r²SCAN gives HfPdGa (P-62c) a total e–ph coupling constant of 0.56, a proportion of the total e-ph coupling strength λ carried by the three lowest-lying branches of 38 %, a superconducting transition temperature of 1.1 K, a T<sub>c</sub> (anisotropic) of 1.2 K, a T<sub>c</sub>^McMillan of 1.3 K and an Allen–Dynes T<sub>c</sub> of 1.3 K.